[HSE03] cubic cobalt iron silicide (Co2FeSi) in Fm-3m, platinum incorporated on the iron sublattice (Pt_Fe), with 12.5% platinum: density of states N(E) averaged over approximately EF ± 0.4 eV = 0.127 states/eV per atom, electron spin polarization in an energy window around EF = 84.31 %, net μ_spin per cell = 46 μB, maximum local spin moment = 3.331 μB
[r²SCAN+SOC] Mo2C in P-31m, Au substituting for Mo, 16.7% Au: density of states N(E) averaged over approximately EF ± 0.4 eV = 0.492 states/eV per atom
[PBEsol] orthorhombic silver germanide (Ag25Ge2) in Immm, near configuration (remark: doubtful): density of states N(E) averaged over approximately EF ± 0.4 eV = 0.237 states/eV per atom, pairwise interaction energy ΔE_int (positive = repulsive) = -0.057 eV
[r²SCAN+D3(BJ)] triclinic scandium hafnium nitride (Sc2Hf2N3) in P-1, neutral interstitial carbon (C_i), 28-site supercell: density of states N(E) averaged over approximately EF ± 0.4 eV = 0.273 states/eV per atom